Computed values

| formula | system | method | remark | result |
|---|---|---|---|---|
| dimerized Ge(100) (2×1) with a single Cl chemisorbed on every dimer atom | one impact of a neutral 25 eV Ar atom, incidence 0° from the normal, target 0.1 Å from the outermost atom, Cl, straight path 0.10 Å from Cl elevated 2.0 Å above the top and 0.69 Å from Ge at the top, T_slab = 0 K | PBEsol on r2SCAN geometries | not checked against measurements; not converged with the k-mesh; one trajectory, not a mean | lasting energy change (of the relaxed slab and whatever left it, at rest, over the untouched slab and the free projectile) 3.41 eV |
| the third transition state in the aqueous cleavage of the Si-Si bond of Si(OH)3-SiF3 (a cluster model of silicon) by water | 3 further explicit waters, in pure water, associative path; at this point: H transfer | ωB97M-V/SMD//B3LYP-D4 | - | intrinsic atomic orbital charge on the central Si 1.95 e; intrinsic atomic orbital charge on the leaving Si 1.30 e |
| Hf on Si's site near the interface of HfO2 on Si(001) | 8.1 Å into the Si from interface 2, the lower (001) face of Si against HfO2, at a site bonded to 4 Si | DFT-HSE06 | one site in one model; a metastable level; includes a wider rearrangement of the stack; its depth differs with its charge; includes rebonding | vertical level above valence band of Si (charge +2 to +1) 0.31 eV; relaxation energy after the vertical transition (charge +2 to +1) 0.17 eV; vertical level above valence band of Si (charge +1 to +2) -0.24 eV; relaxation energy after the vertical transition (charge +1 to +2) 0.39 eV; mass-weighted displacement ΔQ between the charge states (+2/+1) 7.7 amu^½ Å |
| the aqueous oxidation of the Ge-Ge bond of GeH2(GeH3)-GeH3 (a cluster model of germanium) by H2O2 | no further explicit waters, etchant at 1 mol/L, one-step oxidation | PBE0-D3(BJ)/SMD//B3LYP-D4 | this method missed its lab check; a closed shell was kept, though an open one is lower | Gibbs energy of the transition state relative to the separated reactants (2 Ge-O bonds form, Ge-Ge breaks, O-O breaks and H transfer, 25 °C) 158.0 kJ/mol |
| amorphous Ga-Zn oxide (Ga:Zn = 1:2) | O atom (neighbours Zn at 1.95 Å (which has 4 O), Zn at 1.95 Å (4 O), Zn at 1.99 Å (3 O), Zn at 2.06 Å (4 O); 2.98 Å from the defect) at an O vacancy (charge 0; the missing O was bonded to 1 Ga and 2 Zn; nearest metals Zn at 1.3 Å, Ga at 1.6 Å, Zn at 1.7 Å, Zn at 3.4 Å and Ga at 3.5 Å), 1 eV broadening, energy scale calibrated to ZnO's measured peak | LAK with a full core hole on r2SCAN geometries | not checked against measurements; a learned potential made the glass | peak cross-section of the O K-edge absorption (1st of 3 peaks) 0.85 Mb; peak cross-section of the O K-edge absorption (2nd of 3 peaks) 0.68 Mb; peak cross-section of the O K-edge absorption (3rd of 3 peaks) 0.60 Mb |
| PbTiO₃(001) thin-film capacitor (polar tetragonal P4mm phase) with VN(001) electrodes at zero bias (short circuit) | 16 cation planes thick, ending in TiO2 below and PbO above, rock-salt VN strained to fit the film, abrupt single-domain model, polarized away from the top interface, at the interface that the polarization points toward | r2SCAN+rVV10 | not checked against measurements; the electrode is strained by up to 5.3% | areal density of contacts from the film's Ti to the electrode's V 26.6 per nm²; shortest length of contacts from the film's Ti to the electrode's V 2.73 Å; mean length of contacts from the film's Ti to the electrode's V 2.73 Å |
| (Mg, Zr) co-doped layered hexagonal AlN with 16.7% Mg and 16.7% Zr on the cation sites, layers held flat | in-plane lattice fixed to that of wurtzite (0001) at +3% biaxial strain, one Al₃₂Mg₈Zr₈N₄₈ special quasirandom structure | DFT (LDA) | not checked against measurements | energy relative to the wurtzite film 56.3 meV per formula unit |
| product complex of the gas-phase ligand exchange Sn(N(CH3)2)4 + AlCl3 → Sn(N(CH3)2)3Cl + Al(N(CH3)2)Cl2 | calculated as a singlet | ωB97X-D3(BJ) | - | Al-N distance (bond that the reaction forms) 1.89 Å; Al-N Mayer bond order (bond that the reaction forms) 0.80 |